r2SCAN predicts that Al₂MgC₂ in P6₃/mmc has a net moment of 0.0 μB per atom.
r2SCANh predicts that Be₂ZnN₂ in P6₃mc has a net moment of 0.0 μB per atom.
PBE gives Re₂Mo₂C₃ in P6₃/mmc a net moment of 0.0 μB per atom.
r2SCAN+rVV10 predicts that Ba5Po3F4 in P4/mmm has a net moment of 0.0 μB per atom.
r2SCAN+rVV10 predicts that MoYLaO₆ in Aea2 has a net moment of 0.0 μB per atom.
PBE+U gives FeAg₂O₃ in C2/m a net moment of 0.0 μB per atom.
r2SCAN predicts that Mo₂Sc₃K₅S₁₀ in C2/m has a net moment of 0.0 μB per atom.
r2SCAN gives Ga₃NiCoLi₃ in R3m a net moment of 0.0 μB per atom.
r2SCAN gives ZnTi₂B₂ in P-6m2 a net moment of 0.0 μB per atom.
r2SCAN predicts that Hg2SO4 in I-4m2 has a net moment of 0.0 μB per atom.
r2SCAN+U predicts that kanonaite (AlMnSiO₅) has a net moment of 0.0 μB per atom.
r2SCAN+rVV10 gives DyInS3 in R32 (remark: 4f moments left out) a net moment of 0.0 μB per atom.
PBE gives YAlB2O6 in C2/c a net moment of 0.0 μB per atom.
r2SCAN+U+rVV10 gives Mn₄LiO₈ in Cm a net moment of 0.0 μB per atom.
r2SCAN predicts that Pd₃Mg₁₄Ba₂ in R-3m has a net moment of 0.0 μB per atom.
r2SCAN predicts that Al₂Nb in Cmcm has a net moment of 0.0 μB per atom.
r2SCAN+U+rVV10 gives Mn₂Se₂O₇ in R3 a net moment of 0.0 μB per atom.
r2SCAN+rVV10 predicts that PdBaCl₄ in Pbcn has a net moment of 0.0 μB per atom.
r2SCAN gives Heusler BiPd₂Y a net moment of 0.0 μB per atom.
r2SCAN predicts that BiPtNa in P4/nmm has a net moment of 0.0 μB per atom.
r2SCAN predicts that Fe₂LiSbO₆ in Pmn2₁ has a net moment of 0.0 μB per atom.
r2SCAN+U gives Zn2FeAl3O8 in R-3m a net moment of 0.0 μB per atom.
r2SCAN+rVV10 gives SnTlCsSe₃ in Cmc2₁ a net moment of 0.0 μB per atom.
PBEsol predicts that HgBaTl₂F₆ in R3 has a net moment of 0.0 μB per atom.